## B1 N2 Na3 (P4<sub>2</sub>/mnm, tetragonal)
r²SCAN+rVV10 results
crystal density: 2.19 g cm⁻³
energy above the convex hull of competing phases: 27 meV/atom
cohesion energy: 3.86 eV atom⁻¹
experiment: B1 N2 Na3 (monoclinic, P21/c): density 2.15 g/cm³ (X-ray density from lattice parameters)

## I2 Li1 Tl1 (P6<sub>3</sub>/mmc, hexagonal)
r²SCAN+rVV10 results
crystal density: 5.74 g cm⁻³
cohesion energy: 2.72 eV atom⁻¹